Simulation summary

With HISS, we obtain for a near-interface V_Ga for SiO₂ on polar-face Al₀.₂₅Ga₀.₇₅N (1.2 Å into the Al₀.₂₅Ga₀.₇₅N from interface 2 (N-face (0001̄) Al₀.₂₅Ga₀.₇₅N against SiO₂), site bonded to 4 N) (remark: one site in one model; a metastable level in HSE06; includes a wider rearrangement of the stack; not converged with the cell's size; the same calculation in HSE06 missed its lab check) a +1/0 trap level above the Al₀.₂₅Ga₀.₇₅N valence band edge of 2.50 eV.
Calculations on an N vacancy near the Si₃N₄/Al₀.₂₅Ga₀.₇₅N interface, polar faces of Al₀.₂₅Ga₀.₇₅N (1.5 Å into a-Si₃N₄ from interface 1, where Si₃N₄ meets the metal-polar (0001) face of Al₀.₂₅Ga₀.₇₅N, neighbours: 1 Ga, 2 Si) with TASK (remark: one site in one model; a metastable level in HSE06; the defect moves or rebonds away from this site; not converged with the cell's size; the same calculation in HSE06 missed its lab check) yield a +1/0 trap level above the Al₀.₂₅Ga₀.₇₅N valence band edge of 2.27 eV and a 0/-1 trap level above the Al₀.₂₅Ga₀.₇₅N valence band edge of 1.76 eV.
Calculations on an O vacancy near the interface of Al2O3 on Al0.25Ga0.75N(0001) (0.8 Å into the amorphous Al2O3 from interface 1, the Ga face, (0001), of Al0.25Ga0.75N against Al2O3, at a site bonded to 2 Al + 1 Ga) with TASK (remark: one site in one model; a lower structure may be missing; the same calculation in HSE06 missed its lab check) yield a +2/0 trap level above the Al₀.₂₅Ga₀.₇₅N valence band edge of 1.70 eV.